[r²SCAN+U shifted to the HSE06 gap] SnV2(P2O7)2 (#1): direct-transition absorption onset at α = 1 × 10⁴ cm⁻¹ = 3.29 eV, theoretical optical absorption onset relative to E_g = 0.13 eV, direct-transition absorption onset at α = 10 × 10⁴ cm⁻¹ = 5.48 eV, direct absorption coefficient at 589 nm = 0.00 per μm, ideal PCE at 0.5 μm absorber thickness (direct transitions only) = 1.8 %
[r²SCAN shifted to the HSE06 gap] BaZnBe2(BO3)2F2 (#147): direct-transition absorption onset at α = 1 × 10⁴ cm⁻¹ = 7.82 eV, theoretical optical absorption onset relative to E_g = 0.56 eV, direct-transition absorption onset at α = 10 × 10⁴ cm⁻¹ = 8.40 eV, direct absorption coefficient at 589 nm = 0.00 per μm, ideal PCE at 0.5 μm absorber thickness (direct transitions only) = 0.0 %
[r²SCAN+rVV10 shifted to the HSE06 gap] SrCaPbCl6 (#102): direct-transition absorption onset at α = 1 × 10⁴ cm⁻¹ = 5.56 eV, theoretical optical absorption onset relative to E_g = 0.00 eV, direct-transition absorption onset at α = 10 × 10⁴ cm⁻¹ = 5.57 eV, direct absorption coefficient at 589 nm = 0.00 per μm, ideal PCE at 0.5 μm absorber thickness (direct transitions only) = 0.0 %
[r²SCAN shifted to the HSE06 gap] InVO4 (Cmcm): direct-transition absorption onset at α = 1 × 10⁴ cm⁻¹ = 4.97 eV, theoretical optical absorption onset relative to E_g = 0.26 eV, direct-transition absorption onset at α = 10 × 10⁴ cm⁻¹ = 5.10 eV, direct absorption coefficient at 589 nm = 0.00 per μm, ideal PCE at 0.5 μm absorber thickness (direct transitions only) = 0.0 %
[r²SCAN shifted to the HSE06 gap] Cs2TlPaF8 (#119): direct-transition absorption onset at α = 1 × 10⁴ cm⁻¹ = 5.42 eV, theoretical optical absorption onset relative to E_g = 0.04 eV, direct-transition absorption onset at α = 10 × 10⁴ cm⁻¹ = 5.45 eV, direct absorption coefficient at 589 nm = 0.00 per μm, ideal PCE at 0.5 μm absorber thickness (direct transitions only) = 0.0 %
[r²SCAN+rVV10 shifted to the HSE06 gap] Li(NH3)2Cl (#15): direct-transition absorption onset at α = 1 × 10⁴ cm⁻¹ = 5.49 eV, theoretical optical absorption onset relative to E_g = 0.16 eV, direct-transition absorption onset at α = 10 × 10⁴ cm⁻¹ = 6.47 eV, direct absorption coefficient at 589 nm = 0.00 per μm, ideal PCE at 0.5 μm absorber thickness (direct transitions only) = 0.0 %
[r²SCAN+rVV10 shifted to the HSE06 gap] C16H14ClNO (#4): direct-transition absorption onset at α = 1 × 10⁴ cm⁻¹ = 5.06 eV, theoretical optical absorption onset relative to E_g = 0.06 eV, direct-transition absorption onset at α = 10 × 10⁴ cm⁻¹ = 5.08 eV, direct absorption coefficient at 589 nm = 0.00 per μm, ideal PCE at 0.5 μm absorber thickness (direct transitions only) = 0.0 %
[r²SCAN+rVV10 shifted to the HSE06 gap] KCu2InCl6 (#148): direct-transition absorption onset at α = 1 × 10⁴ cm⁻¹ = 3.03 eV, theoretical optical absorption onset relative to E_g = 0.10 eV, direct-transition absorption onset at α = 10 × 10⁴ cm⁻¹ = 3.49 eV, direct absorption coefficient at 589 nm = 0.00 per μm, ideal PCE at 0.5 μm absorber thickness (direct transitions only) = 4.2 %
[r²SCAN+rVV10 shifted to the HSE06 gap] Pb2I3Br (P63mc): direct-transition absorption onset at α = 1 × 10⁴ cm⁻¹ = 3.23 eV, theoretical optical absorption onset relative to E_g = 0.27 eV, direct-transition absorption onset at α = 10 × 10⁴ cm⁻¹ = 3.80 eV, direct absorption coefficient at 589 nm = 0.00 per μm, ideal PCE at 0.5 μm absorber thickness (direct transitions only) = 3.1 %
[r²SCAN+U shifted to the HSE06 gap] iron(II) diphosphate (Fe2P2O7) (#2): direct-transition absorption onset at α = 1 × 10⁴ cm⁻¹ = 4.27 eV, theoretical optical absorption onset relative to E_g = 0.06 eV, direct-transition absorption onset at α = 10 × 10⁴ cm⁻¹ = 6.51 eV, direct absorption coefficient at 589 nm = 0.00 per μm, ideal PCE at 0.5 μm absorber thickness (direct transitions only) = 0.0 %
[r²SCAN shifted to the HSE06 gap] Li2MnSiSe4 (Pmn21): direct-transition absorption onset at α = 1 × 10⁴ cm⁻¹ = 3.38 eV, theoretical optical absorption onset relative to E_g = 0.07 eV, direct-transition absorption onset at α = 10 × 10⁴ cm⁻¹ = 4.06 eV, direct absorption coefficient at 589 nm = 0.00 per μm, ideal PCE at 0.5 μm absorber thickness (direct transitions only) = 1.8 %
[r²SCAN shifted to the HSE06 gap] RbTaTeO6 (P-31c): direct-transition absorption onset at α = 1 × 10⁴ cm⁻¹ = 4.75 eV, theoretical optical absorption onset relative to E_g = 0.71 eV, direct-transition absorption onset at α = 10 × 10⁴ cm⁻¹ = 5.32 eV, direct absorption coefficient at 589 nm = 0.00 per μm, ideal PCE at 0.5 μm absorber thickness (direct transitions only) = 0.0 %
[r²SCAN shifted to the HSE06 gap] beta-HfMo2O8 (C2/c): direct-transition absorption onset at α = 1 × 10⁴ cm⁻¹ = 4.51 eV, theoretical optical absorption onset relative to E_g = 0.14 eV, direct-transition absorption onset at α = 10 × 10⁴ cm⁻¹ = 4.81 eV, direct absorption coefficient at 589 nm = 0.00 per μm, ideal PCE at 0.5 μm absorber thickness (direct transitions only) = 0.0 %
[r²SCAN shifted to the HSE06 gap] LiLaAmSbO6 (#2): direct-transition absorption onset at α = 1 × 10⁴ cm⁻¹ = 3.20 eV, theoretical optical absorption onset relative to E_g = 0.03 eV, direct-transition absorption onset at α = 10 × 10⁴ cm⁻¹ = 3.57 eV, direct absorption coefficient at 589 nm = 0.00 per μm, ideal PCE at 0.5 μm absorber thickness (direct transitions only) = 2.6 %
[r²SCAN+rVV10 shifted to the HSE06 gap] Na2AgGdBr6 (#5): direct-transition absorption onset at α = 1 × 10⁴ cm⁻¹ = 4.54 eV, theoretical optical absorption onset relative to E_g = 0.19 eV, direct-transition absorption onset at α = 10 × 10⁴ cm⁻¹ = 6.54 eV, direct absorption coefficient at 589 nm = 0.00 per μm, ideal PCE at 0.5 μm absorber thickness (direct transitions only) = 0.0 %
[r²SCAN shifted to the HSE06 gap] Ra3MgNb2O9 (P-3m1): direct-transition absorption onset at α = 1 × 10⁴ cm⁻¹ = 4.50 eV, theoretical optical absorption onset relative to E_g = 0.20 eV, direct-transition absorption onset at α = 10 × 10⁴ cm⁻¹ = 4.76 eV, direct absorption coefficient at 589 nm = 0.00 per μm, ideal PCE at 0.5 μm absorber thickness (direct transitions only) = 0.0 %
[r²SCAN+rVV10 shifted to the HSE06 gap] C10H8N2O6V2Zn (P-1): direct-transition absorption onset at α = 1 × 10⁴ cm⁻¹ = 3.69 eV, theoretical optical absorption onset relative to E_g = 0.22 eV, direct-transition absorption onset at α = 10 × 10⁴ cm⁻¹ = 3.99 eV, direct absorption coefficient at 589 nm = 0.00 per μm, ideal PCE at 0.5 μm absorber thickness (direct transitions only) = 0.8 %
[r²SCAN shifted to the HSE06 gap] Na2Ba2B10O17(OH)2 (C2): direct-transition absorption onset at α = 1 × 10⁴ cm⁻¹ = 7.53 eV, theoretical optical absorption onset relative to E_g = 0.91 eV, direct-transition absorption onset at α = 10 × 10⁴ cm⁻¹ = 8.56 eV, direct absorption coefficient at 589 nm = 0.00 per μm, ideal PCE at 0.5 μm absorber thickness (direct transitions only) = 0.0 %
[r²SCAN shifted to the HSE06 gap] BiAsO3 (P21/c): direct-transition absorption onset at α = 1 × 10⁴ cm⁻¹ = 3.49 eV, theoretical optical absorption onset relative to E_g = 0.20 eV, direct-transition absorption onset at α = 10 × 10⁴ cm⁻¹ = 4.01 eV, direct absorption coefficient at 589 nm = 0.00 per μm, ideal PCE at 0.5 μm absorber thickness (direct transitions only) = 1.2 %
[r²SCAN+rVV10 shifted to the HSE06 gap] C8H7N3O2 (#2): direct-transition absorption onset at α = 1 × 10⁴ cm⁻¹ = 3.79 eV, theoretical optical absorption onset relative to E_g = 0.06 eV, direct-transition absorption onset at α = 10 × 10⁴ cm⁻¹ = 3.79 eV, direct absorption coefficient at 589 nm = 0.00 per μm, ideal PCE at 0.5 μm absorber thickness (direct transitions only) = 0.3 %
[r²SCAN+rVV10 shifted to the HSE06 gap] KNaZrCl6 (#163): direct-transition absorption onset at α = 1 × 10⁴ cm⁻¹ = 5.17 eV, theoretical optical absorption onset relative to E_g = 0.02 eV, direct-transition absorption onset at α = 10 × 10⁴ cm⁻¹ = 5.21 eV, direct absorption coefficient at 589 nm = 0.00 per μm, ideal PCE at 0.5 μm absorber thickness (direct transitions only) = 0.0 %
[r²SCAN+U shifted to the HSE06 gap] Y2NiF8 (C2/m): direct-transition absorption onset at α = 1 × 10⁴ cm⁻¹ = 6.90 eV, theoretical optical absorption onset relative to E_g = 0.57 eV, direct-transition absorption onset at α = 10 × 10⁴ cm⁻¹ = 8.66 eV, direct absorption coefficient at 589 nm = 0.00 per μm, ideal PCE at 0.5 μm absorber thickness (direct transitions only) = 0.0 %
[r²SCAN shifted to the HSE06 gap] Ba3WO6 (P1): direct-transition absorption onset at α = 1 × 10⁴ cm⁻¹ = 4.53 eV, theoretical optical absorption onset relative to E_g = 0.16 eV, direct-transition absorption onset at α = 10 × 10⁴ cm⁻¹ = 5.07 eV, direct absorption coefficient at 589 nm = 0.00 per μm, ideal PCE at 0.5 μm absorber thickness (direct transitions only) = 0.0 %
[r²SCAN+rVV10 shifted to the HSE06 gap] C12H12N2O7 (#18): direct-transition absorption onset at α = 1 × 10⁴ cm⁻¹ = 4.35 eV, theoretical optical absorption onset relative to E_g = 0.42 eV, direct-transition absorption onset at α = 10 × 10⁴ cm⁻¹ = 4.54 eV, direct absorption coefficient at 589 nm = 0.00 per μm, ideal PCE at 0.5 μm absorber thickness (direct transitions only) = 0.0 %
[r²SCAN+rVV10 shifted to the HSE06 gap] AuPaBr6 (#2): direct-transition absorption onset at α = 1 × 10⁴ cm⁻¹ = 2.77 eV, theoretical optical absorption onset relative to E_g = 0.06 eV, direct-transition absorption onset at α = 10 × 10⁴ cm⁻¹ = 3.01 eV, direct absorption coefficient at 589 nm = 0.00 per μm, ideal PCE at 0.5 μm absorber thickness (direct transitions only) = 7.4 %
[r²SCAN+U shifted to the HSE06 gap] CoAl4B2O10 (P21/c): direct-transition absorption onset at α = 1 × 10⁴ cm⁻¹ = 5.41 eV, theoretical optical absorption onset relative to E_g = 0.58 eV, direct-transition absorption onset at α = 10 × 10⁴ cm⁻¹ = 7.02 eV, direct absorption coefficient at 589 nm = 0.00 per μm, ideal PCE at 0.5 μm absorber thickness (direct transitions only) = 0.0 %
[r²SCAN+U shifted to the HSE06 gap] CaNiP4O12 (C2/c): direct-transition absorption onset at α = 1 × 10⁴ cm⁻¹ = 6.20 eV, theoretical optical absorption onset relative to E_g = 0.09 eV, direct-transition absorption onset at α = 10 × 10⁴ cm⁻¹ = 9.25 eV, direct absorption coefficient at 589 nm = 0.00 per μm, ideal PCE at 0.5 μm absorber thickness (direct transitions only) = 0.0 %
[r²SCAN+U shifted to the HSE06 gap] Na2HgNiF7 (Imma): direct-transition absorption onset at α = 1 × 10⁴ cm⁻¹ = 3.48 eV, theoretical optical absorption onset relative to E_g = 0.19 eV, direct-transition absorption onset at α = 10 × 10⁴ cm⁻¹ = 5.31 eV, direct absorption coefficient at 589 nm = 0.00 per μm, ideal PCE at 0.5 μm absorber thickness (direct transitions only) = 1.3 %
[r²SCAN+rVV10 shifted to the HSE06 gap] CaHgCl2 (R-3m): direct-transition absorption onset at α = 1 × 10⁴ cm⁻¹ = 3.87 eV, theoretical optical absorption onset relative to E_g = 0.33 eV, direct-transition absorption onset at α = 10 × 10⁴ cm⁻¹ = 3.87 eV, direct absorption coefficient at 589 nm = 0.00 per μm, ideal PCE at 0.5 μm absorber thickness (direct transitions only) = 0.1 %
[r²SCAN shifted to the HSE06 gap] RbZn(SO4)Cl (#14): direct-transition absorption onset at α = 1 × 10⁴ cm⁻¹ = 6.74 eV, theoretical optical absorption onset relative to E_g = 0.17 eV, direct-transition absorption onset at α = 10 × 10⁴ cm⁻¹ = 7.70 eV, direct absorption coefficient at 589 nm = 0.00 per μm, ideal PCE at 0.5 μm absorber thickness (direct transitions only) = 0.0 %
[r²SCAN+rVV10 shifted to the HSE06 gap] C10H12IN3O6S (#11): direct-transition absorption onset at α = 1 × 10⁴ cm⁻¹ = 3.08 eV, theoretical optical absorption onset relative to E_g = 0.04 eV, direct-transition absorption onset at α = 10 × 10⁴ cm⁻¹ = 3.15 eV, direct absorption coefficient at 589 nm = 0.00 per μm, ideal PCE at 0.5 μm absorber thickness (direct transitions only) = 3.8 %
[r²SCAN+rVV10 shifted to the HSE06 gap] PdC4N2H6Br2 (#14): direct-transition absorption onset at α = 1 × 10⁴ cm⁻¹ = 3.63 eV, theoretical optical absorption onset relative to E_g = 0.01 eV, direct-transition absorption onset at α = 10 × 10⁴ cm⁻¹ = 3.94 eV, direct absorption coefficient at 589 nm = 0.00 per μm, ideal PCE at 0.5 μm absorber thickness (direct transitions only) = 0.6 %